Calculations on a neutral In-on-Ga antisite defect (InGa) (site 2 of 2) in orthorhombic ordered In0.25Ga0.5Al0.25Sb (Pmm2) (32-atom supercell) with PBEsol yield a mean outward shift of the defect site's first shell of neighbours of 0.122 Å and a largest shift of a host atom of 0.123 Å.
Calculations on a (11-20)-oriented surface of 2H delafossite CuInO2 (6.6 Å thin film) with SevenNet-0+D3(BJ) (machine-learned potential) yield a surface energy of 0.99 J/m2.
Calculations on a (0001)-oriented surface of hexagonal ordered Hf0.25Zr0.75 (P6_3/mmc) (10.2 Å thin film) with PBE yield a work function of 3.65 eV.
Calculations on B2CTe (R3m) with r2SCAN+rVV10+SOC yield a density of states within about 0.2 eV of the Fermi level of 0.204 states/eV per atom and a mean Fermi velocity of 7.180 10⁵ m/s.
Calculations on rhombohedral Ba3MgZn2B3O9F3 (R3) with PBE yield a hole mass (harmonic mean over directions) of 2.155 m_e and an energy of mixing from BaZnBO3F and BaMgBO3F in the P-6 structure of -1.643 meV/atom.
Calculations on monoclinic W3S4Se2 (Cm) with PBE+D3(BJ) yield a shear modulus (Hill average) of 46.68 GPa, a Young's modulus (Hill average) of 112.0 GPa and a Poisson's ratio (Hill average) of 0.200.
Calculations on a (1 1 0)-oriented surface of rock-salt LiCl (14.3 Å thin film) with revTPSS yield an electron affinity of 1.26 eV.
With PET-OMat-S (machine-learned potential), we obtain for a neutral Fe monovacancy (VFe) in CuAl2-type Zr2Fe (Fe-rich environment, 24 atoms per supercell) a formation energy of 1.58 eV.
Calculations on a Cl-for-Se substitution (ClSe) (site 4 of 4) in trigonal ordered GaSe0.5S0.5 (P3m1) (1 out of 12) with PBE+D3(BJ) yield a lattice constant a of 3.697 Å, a lattice constant c of 31.26 Å, a mean distance from the doped site to its 3 nearest neighbours of 2.538 Å and a change in volume per atom of -0.101 %.
Calculations on trigonal ordered CdSe0.5Te0.5 (P3m1) with Stillinger-Weber (force field) yield a volume of 30.7 Å³/atom.
Calculations on orthorhombic ordered Ga0.8Al0.2Bi (Imm2) with PET-OMat-S (machine-learned potential) yield a lowest optical phonon at the zone centre (negative if imaginary) of 28.18 cm⁻¹.
Calculations on a two-dimensional (2D) nanosheet of Al5GaTe3Se3 with rSCAN (remark: doubtful) yield an ionization energy of 5.66 eV.
With HSE06@PBE, we obtain for the (100) surface of HfO2 (P42/nmc) (7.2 Å film) an electron affinity of 1.60 eV. Experimentally, HfO2 (phase not stated) has an electron affinity of 2.5 eV.
With SevenNet-0 (machine-learned potential), we obtain for rhombohedral CaCdSn2O6 (R3) a formation energy of -1.90 eV/atom.
With HSE06, we obtain for a neutral Si monovacancy (VSi) (site 3 of 3) in trigonal Pb3GeSi3C5 (P3m1) (36-atom supercell) (remark: doubtful: the moment doesn't fit the electron count, so bands are partly filled on this k-mesh) a calculated gap between filled and empty levels of 0.000 eV, a net spin moment of the cell of 0.993 μB and a largest spin moment on one atom of 0.049 μB.
Calculations on a (0 1 0)-oriented surface of monoclinic Zr2NiP (P2_1/m) (3.6 Å thin film) with LDA yield a work function of 3.79 eV.
With PBE, we obtain for a (1 0 0)-oriented surface of orthorhombic AgCuAu2Sn2 (Immm) (6.1 Å thin film) a surface energy of 0.63 J/m2.
With LAK, we obtain for a neutral Sn-on-Na antisite defect (SnNa) in hexagonal NaSnP (P6_3mc) (24-site supercell, all Δμ = 0 relative to the elemental phases) (remark: doubtful: it includes the strain energy of another functional's geometry) a formation energy of 2.52 eV.
With PBE, we obtain for a (10-10)-oriented surface of hexagonal SiC (P6_3/mmc) (5.0 Å thin film) a mean distance to the nearest neighbour of 1.983 Å, a distance between the film's outermost nuclei of 3.912 Å and a shortest distance between two atoms of 1.970 Å.
With PBEsol, we obtain for a (11-20)-oriented surface of rhombohedral HfTaCN (R3m) (7.9 Å thin film) a work function of 3.64 eV.
With PBEsol, we obtain for GaAl2 (C2/m) a density of states within about 0.4 eV of the Fermi level of 0.399 states/eV per atom.
With r2SCAN+rVV10, we obtain for a (0 1 0)-oriented surface of MnP-type PdGe (5.3 Å thin film) (remark: doubtful: it includes the strain energy of another functional's geometry) a surface energy of 1.39 J/m2.
With LDA, we obtain for a (10-10)-oriented surface of trigonal Zr2VN3 (P-3m1) (8.1 Å thin film) (remark: doubtful) a density of states within about 0.2 eV of the Fermi level of 0.516 states/eV per atom.
With HSE06, we obtain for a sheet of GeSb2Se4 (R3m) (1 layer) (remark: doubtful) an electron affinity of 5.51 eV.
Calculations on a (1 1 0)-oriented surface of tetragonal CoNiAl2 (P4/mmm) (8.2 Å thin film) with PBE yield a work function of 4.80 eV.
Calculations on monoclinic In2SiGeO7 (Cm) with PBEsol yield a mean electron effective mass of 0.29 m_e.
With SevenNet-0+D3(BJ) (machine-learned potential), we obtain for Sn substituting for Al in In2GaAlP4 (P3m1) (1 in 4) a substitution energy of 0.95 eV.
With PBEsol, we obtain for a slab model of the (110) surface of PdNi (approximately 9 Å thick, {100} in cubic notation, with ruthenium replacing the outermost palladium) a work function of 5.04 eV.
With PBEsol, we obtain for a (1 0 0)-oriented surface of orthorhombic HgZn2Se3 (Imm2) (4.1 Å thin film) a surface energy of 0.27 J/m2.
With r²SCAN, we obtain for a (11-20)-oriented surface of trigonal CdZn2S2Se (P3m1) (7.9 Å thin film) an electron affinity of 3.77 eV.
With PBEsol, we obtain for a neutral Fe monovacancy (VFe) in monoclinic KFeSe2 (C2/c) (32-atom supercell) a net spin moment of the cell of 2 μB and a largest spin moment on one atom of 2.692 μB.
With PBE, we obtain for a neutral N monovacancy (VN) in cubic Ga4P3N (P-43m) (32-site supercell, all Δμ = 0 relative to the elemental phases) a formation energy of 2.00 eV.